First-principles data

Ru₅Rh₃Co₄ in P3m1, trigonal, Pt_Rh defect (site 3 of 3), with 16.7% platinum | r2SCAN | DOS within ~0.4 eV of EF 0.969 states/eV per atom | spin polarization near the Fermi level -15.28 % | total spin moment per cell 15.62 Bohr magnetons | highest spin magnetic moment among all atomic sites 2.060 Bohr magnetons
VCu₅Al₂ in Pmmm, orthorhombic, Cu_V⁰ defect, 32-site supercell | r2SCAN | DOS within ~0.4 eV of EF 0.316 states/eV per atom | spin polarization near the Fermi level 2.54 % | highest spin magnetic moment among all atomic sites 2.090 Bohr magnetons